transition-state theory on optB88-vdW//r²SCAN+rVV10 predicts that the reaction [C4H9O3P]H* + HfCp(NMe2)3 → [C4H9O3P]Hf(C5H5)(NMe2)2* + HNMe2 (HfCp(NMe2)3 = (cyclopentadienyl)tris(dimethylamido)hafnium) at a full inhibitor layer of butylphosphonic acid (bound by BuPO3H2 + OH* → PC4H10O3* + H2O; 3.4 per nm²) on a-SiO2 with a surface OH coverage of 4.1 per nm² (A = 1.45 nm², P = 10 Pa) (remark: not checked against measurements; from a constrained structure, not a true saddle; one patch of a glass that a learned potential made; the slab has a lower form; the top may be a constrained point on the way into the layer; with estimated vibrations) has a log10(r_net / s⁻¹) per site at 150 °C, competing reactions neglected of 0.9, a log10(r_net / s⁻¹) per site at 250 °C, competing reactions neglected of -0.3 and a log10(r_net / s⁻¹) per site at 350 °C, competing reactions neglected of -1.0. LDA on r²SCAN+rVV10 geometries gives a free-standing (100) slab of cubic (Fm-3m) ZrO2 with 4 cation layers (clean surface) (remark: not checked against measurements) a ΔE_bulk of the parent phase relative to the m-phase (P21/c) of 94.9 meV per cation. r²SCAN+rVV10 gives one Mo atom on free-standing pristine monolayer 1T-HfS2 (where it lands) (remark: this method missed its lab check) a perpendicular distance from the mid-plane of the sheet of 2.19 angstrom. r²SCAN+rVV10 gives TaCl5 adsorbed on bare Cu(111) (coverage 1.14 per nm², intact) a length of the shortest adsorbate-to-surface Ta-Cu bond of 2.55 angstrom, a length of the shortest adsorbate-to-surface Cl-Cu bond of 2.39 angstrom and a largest change in Ta–Cl bond distance upon adsorption of 0.180 angstrom. GGA-PBEsol predicts that Ir_3 cluster on uncovered β-Si3N4(0001) (minimum-energy configuration found, non-reacted with the surface) (remark: the same calculation in r2SCAN+rVV10 missed its lab check; the surface is metastable, as it has a lower form) has a cluster binding energy per atom vs. separated adatoms on the surface (positive = bound) of 0.30 eV, an E_(N−1) + E1 − EN (adsorbed clusters and isolated adatom) of 0.26 eV, an E/atom above the bulk metal of 1.21 eV and a per-atom atomization energy of the supported cluster, to free atoms and the bare surface of 7.17 eV. LAK on r²SCAN geometries predicts that an In atom (bonded to 6 O at 2.13 to 2.33 Å) in amorphous oxide with a metal composition of In:Ga:Zn = 2:2:1 (defect-free, melt-quenched sample 1) (remark: such values missed their lab check, which had only other elements; a learned potential made the glass; the sign means little, as η is near 1) has a ¹¹⁵In nuclear quadrupole coupling constant (C_Q) of -142 MHz. r²SCAN gives Hf0.5Zr0.5O2 in the polar orthorhombic Pca2_1 structure with Nb replacing 12.5% of the cations and 3.12% of the cation sites left empty for charge compensation (zero stress, one Zr14Hf13Nb4O64 SQS supercell, best unconstrained minimum-energy path found for switching 32 f.u.) (remark: not checked against measurements) a switching barrier Eb of 38.0 meV per formula unit. HSE predicts that extra H atom at an interstitial site near the amorphous Al2O3/amorphous SiO2 interface (2.5 Å inside a-Al2O3 from interface 2, coordinated by 1 O (q = +1) or 2 Al (q = -1), EF = EV of a-Al2O3, H2 molecule reference) (remark: one site in one model; its depth differs with its charge; not checked against measurements) has a formation energy of the defect with charge q = +1 of -2.73 eV. r²SCAN gives normal Zn-O bond near the interface of a-HfO2 on a-InGaZnO4 (0.4 Å into the amorphous HfO2 from interface 1, total charge 0, reaction: among the atoms of Zn-O + HF, a step that breaks Ga-O, Ga-O, Zn-O, Zn-O, O-H, Hf-O and Hf-O and forms Zn-O, O-H and Hf-O) (remark: one path at one site in one model; not checked against measurements) an energy difference between final and initial states, E_f − Ei of -0.17 eV. r²SCAN+rVV10 gives the reaction [C4H9S]* + W(CO)6 → [C4H9S]W(CO)5* + CO at a full inhibitor layer of butanethiol (bound by BuSH → C4H9S* + ½ H2; 5.6 per nm²), less one molecule per cell, on TiN (100), bare (1.78 nm² supercell) (remark: not checked against measurements; a higher saddle may lie on the way; an unconfirmed saddle; the reference layer relaxed to a lower form) a TS energy relative to separated reactants of 2.52 eV. harmonic transition-state theory on optB88-vdW//rev-vdW-DF2 gives the reaction cyclo[C(CH3)(SiCl2)CHCHCHCH]* → cyclo[C(CH3)(SiCl)CHCHCHCH]* + Cl* on Si-terminated PtSi(011) (axes b < a < c) (remark: the same calculation in rev-vdW-DF2 missed its lab check on barriers) a base-10 logarithm of the forward reaction rate constant in s⁻¹ at 200 °C of 7.6, a base-10 logarithm of the forward reaction rate constant in s⁻¹ at 300 °C of 8.6 and a base-10 logarithm of the forward reaction rate constant in s⁻¹ at 400 °C of 9.3. CCSD(T)//ωB97X-D3(BJ) gives the gas-phase dissociative electron attachment e⁻ + Si(NMe2)(OEt) → Si(NMe2) + OEt⁻ (remark: not checked against measurements) a 0 K thermochemical limit for the reaction of 2.96 eV.